DFT-r2SCAN run on Zn substituting for Al at the Σ3 (111)[1-10] symmetric tilt grain boundary in CsCl-type NiAl, 7.04 solute atoms per nm² (remark: the solute's site lies off the boundary plane) finished: min. Zn-Ni interatomic distance, d_min = 2.36 Å, min. Zn-Al interatomic distance, d_min = 2.81 Å, Bader charge of the Zn solute = 0.14 e, segregation-induced normal expansion of the grain boundary, relative to the undecorated boundary = 0.00 Å